PBEsol gives a neutral As vacancy (V_As) (next to 1 Ga and 3 In) in Ga2InAs3 [Cm, #8] (biaxially strained by +0.8% in the (10-10) plane ({211} in cubic notation), cell of 24 atoms) (remark: doubtful) a total spin magnetic moment of the cell of 0.218 Bohr magnetons and a largest atomic spin magnetic moment of 0.017 Bohr magnetons.

PBEsol predicts that SnGeSb2 [R3m, #160] (remark: doubtful) has a near-Fermi-level density of states (DOS, window half-width ≈ 0.4 eV) of 0.351 states/eV per atom.

LDA gives a neutral Nb vacancy in HfNbCN [R3m] (28-atom cell, from the pure elements) an E_form of 3.9 eV.

WC gives B2 MgAu [Pm-3m] a near-Fermi-level density of states (DOS, window half-width ≈ 0.4 eV) of 0.277 states/eV per atom.

PBEsol+D3(BJ) predicts that the (001) α-Sn surface [Fd-3m, #227] (film thickness: 10.0 Å, termination: H) has a computed lowest direct bandgap of 0.400 eV. In experiments on bulk Sn (α, Fd-3m), the band gap is 0.0 eV (0 K).

PBE predicts that the (10-10) α-Sc surface (11.4 Å thick film) (remark: doubtful: it includes the strain energy of another functional's geometry) has a surface formation energy of 1.2 J m-2.

r²SCAN+D3(BJ)-ATM gives a freestanding sheet of TaHfSe4 [P2/m, #10] (thickness of 2 layers) a vacuum work function of 4.9 eV.

r2SCAN predicts that RuVTiC [P-3m1, #164] has a near-Fermi-level density of states (DOS, window half-width ≈ 0.4 eV) of 0.660 states/eV per atom, a Hill-averaged shear modulus G_H of 68.34 GPa, a VRH Young's modulus of 187.4 GPa, a C11 of 416.7 GPa, a C12 of 160.2 GPa and a C13 of 143.6 GPa.

r2SCAN predicts that N substituting for O (site 2 of 3) in beta-Li3PO4 [Pmn21] (1 in 16) has a total spin magnetic moment of the cell of 1 Bohr magnetons and a largest atomic spin magnetic moment of 0.561 Bohr magnetons.

HSE06@PBE gives the (11-20) surface of InGaP2 [P3m1] (6.0 Å film) a computed bandgap energy of 1.7 eV. In experiments on bulk Ga0.5In0.5P (alloy, F-43m), the band gap is 1.9 eV (298 K, direct, random alloy (disordered Ga/In)).

r2SCAN predicts that the (11-20) In5NAs4 surface [R3m, #160] (4.2 Å thick film) has a CBM depth below vacuum of 3.8 eV.

r²SCAN+D3(BJ)+SOC predicts that HgReO3 [Pm-3m] has a near-Fermi-level density of states (DOS, window half-width ≈ 0.4 eV) of 0.523 states/eV per atom.

LDA gives the (010) surface of CrSb2 [Pnnm] (10.1 Å film) a near-Fermi-level density of states (DOS, window half-width ≈ 0.2 eV) of 0.733 states/eV per atom, a DOS spin polarization near E_F of 22.61 % and a largest atomic spin magnetic moment of 3.365 Bohr magnetons.

r2SCAN gives C-site B (B_C) (site 4 of 4) in Sn2Si3C4Ge [Cm, #8] (on 1 of 12 sublattice sites) a substitution energy of -0.3 eV.

revPBE gives the (110) alpha-CsCl surface (5.8 Å thick film) (remark: doubtful: it includes the strain energy of another functional's geometry) a surface formation energy of 0.1 J m-2.

HSE06@PBE gives the (11-20) GeSi3 surface [R3m, #160] (film thickness: 5.8 Å, termination: H) an IP of 5.2 eV.